First-principles data

According to HSE06+BSE, cesium cyanide (Cc) (P = 0.5 GPa) has a lowest direct exciton binding energy of 2.434 eV, a lowest dipole-allowed exciton energy of 4.114 eV and an index of refraction at 589 nm (excitons included) of 1.615.